Simulation summary

KCuF<sub>2</sub> in I4<sub>1</sub>/amd
functional: hybrid DFT (HSE06)
theoretical bandgap: 3.5 eV

KW2N3 in R3m
functional: DFT (r2SCAN)
mean atomic volume: 12 A^3/atom

Sc2TcRu in Fm-3m
functional: DFT (PBEsol)
crystal density: 7.43 g cm⁻³
total DOS at the Fermi energy: 1.13 per eV per atom

Na3Mn2CrO6 in C2/m
functional: r2SCAN+U+rVV10
mean atomic volume: 10 A^3/atom

FeVO<sub>4</sub> in F-43m
functional: PBE+U
net magnetic moment μ: 0.0 Bohr magnetons per atom

BeB<sub>2</sub>O<sub>4</sub> in R-3
functional: hybrid DFT (HSE06)
theoretical bandgap: 9.7 eV

Mn<sub>3</sub>FeAsSe<sub>3</sub> in Cm
functional: DFT (r2SCAN)
net magnetic moment μ: 0.0 Bohr magnetons per atom

K<sub>2</sub>ZnGe<sub>3</sub> in P6/mmm, ISPIN = 1
functional: DFT (r2SCAN)
rigidity modulus: 25 GPa

K<sub>2</sub>BeF<sub>4</sub> in Fd-3m
functional: hybrid DFT (HSE06)
theoretical bandgap: 8.3 eV

Rb<sub>2</sub>Cr<sub>3</sub>S<sub>4</sub> in Cm
functional: DFT (r2SCAN)
mean atomic volume: 25 A^3/atom

Ta2MoB2 in P4/mbm
functional: DFT (PBE)
ΔH<sub>f</sub>: -0.7 eV per atom

MgCdSn in F-43m
functional: DFT (r2SCAN)
crystal density: 5.43 g cm⁻³
formation energy with respect to competing phases: 29 meV per atom
E<sub>coh</sub>: 2.11 eV per atom
total DOS at the Fermi energy: 0.15 per eV per atom

ordered MgTe<sub>0.5</sub>Se<sub>0.5</sub> in R-3m
functional: DFT (r2SCAN)
ΔH<sub>f</sub>: -1.2 eV per atom

Pt2AgSi in Cmcm
functional: DFT (r2SCAN)
crystal density: 14.04 g cm⁻³
E<sub>coh</sub>: 5.18 eV per atom
total DOS at the Fermi energy: 0.263 per eV per atom

BPS4 in I-4
functional: r2SCANh
net magnetic moment μ: 0.0 Bohr magnetons per atom

BaGeOTeSe in P2<sub>1</sub>2<sub>1</sub>2<sub>1</sub>
functional: HSE06+D3
theoretical bandgap: 3.2 eV

Mn<sub>2</sub>OF<sub>5</sub> in P1
functional: r2SCAN+U
crystal density: 4.00 g cm⁻³
formation energy with respect to competing phases: 68 meV per atom

YbNiGa2 in Cmcm
functional: DFT (r2SCAN)
crystal density: 8.99 g cm⁻³
formation energy with respect to competing phases: -12 meV per atom
E<sub>coh</sub>: 3.69 eV per atom
total DOS at the Fermi energy: 0.91 per eV per atom

TlTmTe<sub>2</sub> in P6<sub>3</sub>/mmc
functional: r2SCAN+rVV10
ΔH<sub>f</sub>: -1.2 eV per atom

RbAuSe in Pmma
functional: r2SCAN+rVV10
crystal density: 6.43 g cm⁻³
formation energy with respect to competing phases: 5 meV per atom
E<sub>coh</sub>: 3.26 eV per atom

K2Ni3F9 in P-3m1
functional: r2SCAN+U
largest local moment: 1.60 μB
saturation magnetization: 0.32 T
spin polarization ratio at the Fermi energy (absolute value): 100 %
FM stabilisation energy against the most favourable competing order: 37.2 meV per magnetic atom

TiVB<sub>4</sub> in P6/mmm
functional: DFT (r2SCAN)
rigidity modulus: 262 GPa
Young's modulus (Y): 598 GPa

Gd<sub>2</sub>RuAl<sub>3</sub> in P6<sub>3</sub>/mmc
functional: DFT (PBE)
crystal density: 7.00 g cm⁻³
formation energy with respect to competing phases: -50 meV per atom
E<sub>coh</sub>: 4.67 eV per atom
total DOS at the Fermi energy: 0.54 per eV per atom

orthorhombic RbSrCl₃ in Pnma
functional: G0W0@r2SCAN (with r2SCAN's spin-orbit coupling added)
theoretical direct bandgap E<sub>g</sub>,dir (G0W0 with SOC): 8.61 eV
lowest direct bandgap relative to the fundamental bandgap (one-shot GW with spin-orbit interaction): 0.00 eV

KNp<sub>2</sub>O<sub>7</sub> in Cmcm
functional: DFT (r2SCAN)
theoretical bandgap: 0.7 eV

FrTaCl6 in C2/c
functional: HSEsol
theoretical direct gap E<sub>g</sub>^dir: 4.09 eV
theoretical fundamental gap including spin–orbit effects: 3.98 eV
crystal density: 4.19 g cm⁻³
formation energy with respect to competing phases: -83 meV per atom

P2BrCl7 in P21
functional: r2SCAN+D4
crystal density: 2.31 g cm⁻³

SiAsH<sub>6</sub>I in Cm
functional: r2SCAN+D4
mean atomic volume: 19 A^3/atom

Ho<sub>3</sub>Al<sub>10</sub> in Immm
functional: DFT (PBE)
ΔH<sub>f</sub>: -0.3 eV per atom

ThUCd6 in P-6m2
functional: DFT (PBE)
mean atomic volume: 25 A^3/atom

Y<sub>2</sub>ScGe<sub>2</sub> in Pnma
functional: DFT (r2SCAN)
net magnetic moment μ: 0.0 Bohr magnetons per atom

Mn<sub>2</sub>FeF<sub>6</sub> in P4<sub>2</sub>/mnm, element: Fe
functional: r2SCAN+U+V
average linear-response Hubbard U (r2SCAN): 5.68 eV
r2SCAN linear-response inter-site V averaged over the ligands: 1.08 eV